cubic antiperovskite SnSr<sub>3</sub>O, uniaxial strain ε = -0.8% along [001]
functional: DFT-PBEsol
elastic strain energy: 0.461 meV atom⁻¹
uniaxial stress (tension positive): -0.714 GPa

La<sub>2</sub>Ge<sub>2</sub>Se (R-3m), +0.75% shear deformation between [0001] and [11-20]
functional: PET-OMat-S (machine-learned potential)
elastic strain energy: 0.190 meV atom⁻¹
τ<sub>shear</sub>: 0.303 GPa

copper selenophosphate (Cu<sub>3</sub>PSe<sub>4</sub>) (P-43m), (001) plane strained biaxially by +1%, remaining dimensions unchanged
functional: SevenNet-l3i5 (machine-learned potential)
elastic strain energy: 1.747 meV atom⁻¹
mean in-plane stress σ<sub>∥</sub> (positive = tensile): 1.307 GPa

HgZnSSe (P3m1), +3% biaxial strain in the (0001) plane
functional: PET-MAD-S 1.6+D3(BJ) (machine-learned potential)
elastic strain energy: 11.92 meV atom⁻¹
mean in-plane stress σ<sub>∥</sub> (positive = tensile): 2.581 GPa

rock-salt GaN (Fm-3m), +4.5% biaxial strain in the (110) plane
functional: PET-OMat-S (machine-learned potential)
elastic strain energy: 54.71 meV atom⁻¹
mean in-plane stress σ<sub>∥</sub> (positive = tensile): 18.49 GPa

CaAg2GeS4 (I222), +1.5% uniaxial strain along [100], other dimensions held
functional: r2SCAN+D3(BJ)
elastic strain energy: 1.553 meV atom⁻¹
uniaxial stress (tension positive): 1.536 GPa

Sc<sub>2</sub>HgSe<sub>2</sub>Te<sub>2</sub> (C2), -1.5% (001) biaxial strain
functional: DFT-PBEsol
elastic strain energy: 1.549 meV atom⁻¹
mean in-plane stress σ<sub>∥</sub> (positive = tensile): -0.505 GPa

TiSi<sub>2</sub>C<sub>3</sub> (P3m1), uniaxial strain ε = -3% along [0001]
functional: TM
elastic strain energy: 12.68 meV atom⁻¹
uniaxial stress (tension positive): -11.98 GPa